Compound; Space group; System; Theory; Remark; Result
otherwise H-covered AlN(0001); -; "reaction H2(g) + C2H5* → H* + C2H6(g) (exchange with a surface group; the molecule's H atom bonds to the surface group's C atom, and the rest of the molecule stays on the surface) at a surface Al atom, H on three top atoms in four, a neighbouring Al bears H, 1.00 nm² cell"; rev-vdW-DF2//r²SCAN+rVV10; not checked against measurements; "reaction energy with both reactants and products at infinite separation 0.23 eV; reaction energy from separated reactants to separated products, best site found 0.08 eV"
platinum dialuminide; Fm-3m, No. 225; fluorite-type structure, in shear on (110) along [1-10], other stresses relaxed; r²SCAN; "this method missed its lab check; in r2SCAN an instability sets in before the peak"; ideal-strength-to-shear-modulus ratio 0.549
4H-silicon carbide; -; pair made of Cl substituting for C and P substituting for Si, 4H polytype, charge 0, Cs symmetry, local vibrational mode: the 2nd highest of 3, mostly of atoms other than the defect's P, in a phonon gap; r²SCAN; -; "fraction of the mode's kinetic energy on a C atom 1.81 Å from the defect's P atom (largest fraction among 3 such atoms) 0.39; kinetic energy fraction of the mode localized on the 2nd largest contributor of the 3 C neighbors at 1.81 Å from the defect P 0.17; kinetic energy fraction of the mode localized on a Si neighbor at 2.48 Å from the defect P 0.09; kinetic energy fraction of the mode localized on a Si neighbor at 2.46 Å from the defect P 0.05; mode kinetic energy fraction on the larger contributor of 2 nearby C atoms 0.05; mode kinetic energy fraction on the smaller contributor of 2 nearby C atoms 0.03"
amorphous 2:3:1 indium-gallium-zinc oxide; -; "In atom (neighbours O at 2.08, 2.14, 2.16, 2.21, 2.41 and 2.43 Å; nearest metal Ga at 3.08 Å; 5.07 Å from the defect) at an O vacancy with one H 3.4 Å away (charge 0; as H on metal; the missing O was bonded to 2 In and 2 Ga; the metals nearest to the vacant site are In at 2.2 Å, In at 2.3 Å, Zn at 2.4 Å, In at 2.7 Å and Ga at 3.2 Å)"; HSE06 on r²SCAN geometries; "not checked against measurements; a learned potential made the glass; this method's Ga and In couplings were 30 to 70% too small in two measured radicals; the isotropic part lacks core polarization; this form is never the stable one in HSE06"; "isotropic hyperfine constant A_iso of ¹¹⁵In 90.0 MHz; smallest-magnitude eigenvalue of the In-115 hyperfine matrix 89.0 MHz; ¹¹⁵In hyperfine coupling tensor principal component (intermediate in magnitude) 89.0 MHz; strongest principal hyperfine coupling to the indium-115 nucleus 91.0 MHz"
the reaction Sc(acac)3* → Sc(CH3C(O)CHC(CH2)O)(acac)2* + H* on Al/Sc-terminated Al3Sc(111) precovered with 1.5 acac per nm²; -; 2.03 nm² cell, acac: acetylacetonate; rev-vdW-DF2; "this method missed its lab check on clean surfaces' barriers; the barrier may be too high, as the path starts above the reactants' lowest state; the layer rearranges into a higher form than its reference, and a lower one may exist; it binds differently on the clean surface"; transition-state destabilisation relative to the clean surface, both energies referenced to the gas (positive = less stable) 0.85 eV
H-covered Si0.5Ge0.5(100) surface (2×1, 1 H on each dimer atom); -; "etch step (*Si)Ge(OH)3 + H2O(g) + H2O(g) → *SiH + Ge(OH)4(g) + H2O(g) (H2O breaking the last Ge-Si back bond, with a second H2O as the proton's relay; once the site has reacted with 2 H2O), at the Ge that starts bonded to O at 1.78, O at 1.79, O at 1.80 and Si at 2.39 Å, whose 2.39 Å bond breaks, 1.22 nm² cell"; r²SCAN+rVV10; "not checked against measurements; one random arrangement of the alloy"; E_coads (both molecules before reaction, negative when bound) -1.12 eV
Al3Zr4; P6/mmm, No. 191; random vacancies on the Al sublattice, 6.2 per 100 lattice sites, or 14% of the Al sites; GGA-PBEsol; -; "typical nearest-neighbour Al–Al separation 2.67 Å; typical interatomic distance from aluminum to the closest zirconium atom 2.99 Å; typical nearest-neighbour Zr–Zr separation 2.78 Å"
the reaction Ru(CH3)Cp(CO)2* → Ru(CH3)Cp(CO)* + CO* on Ru(0001) precovered with 1.9 (Cp) per nm²; -; 1.59 nm² cell; harmonic transition-state theory on optB88-vdW//rev-vdW-DF2; "the same calculation in rev-vdW-DF2 missed its lab check on clean surfaces' barriers; may be too fast, as any rise to the separated fragments isn't counted"; "log10 of the forward rate constant in s⁻¹ at 200 °C 11.7; log10 of the forward rate constant in s⁻¹ at 300 °C 12.1; log10 of the forward rate constant in s⁻¹ at 400 °C 12.3; log10 of the probability of reaction per impinging gas molecule at 300 °C, provided the layer does not block it 0.0"
InF3(01-12) facet; -; reaction In* + 3 F* + NMe3(g) → In vacancy + InF3(NMe3)(g) at a top In atom (originally bonded to 6 F), 1.17 nm² cell; ωB97M-V//r²SCAN+rVV10; not checked against measurements; overall energy of reaction per atom etched 3.12 eV
gallium arsenide; -; As interstitial, net spin 0 μB at charge +1 and 1 μB at charge 0, in a metastable form at charge +1; DD-r²SCAN; such values missed their lab check; spectral width of the emission at T = 0 K (e⁻ capture, initial q = +1) 0.10 eV
a-SiOₓ (x = 1.5, Si44O66 model); -; reaction Si-O + NH3 → Si-NH2 + H-O of one molecule with one Si-O bond, at one 1.63 Å bond picked for a low transition state, with the attacked Si bonded to 3 O and 1 Si, and the leaving O to 2 Si at an angle of 157° to the bond; PBE0-D3(BJ) on r²SCAN+rVV10 geometries; "not checked against measurements; the glass is a bond-switching model"; energy of the molecular precursor state relative to the gas-phase molecule plus the empty glass -0.35 eV
monoclinic HfO2; P21/c; C on O's site next to W on Hf's site, in its lowest form at each charge; r²SCAN; "its two charges lie on unlike sites or axes; not checked against measurements"; "transition level ε(0/-) measured from the VBM 3.53 eV; dε(0/-1)/dP, referenced to the VBM 28 meV/GPa; pressure dependence of the (0/-1) level depth below EC, d(EC − ET)/dP -22 meV/GPa"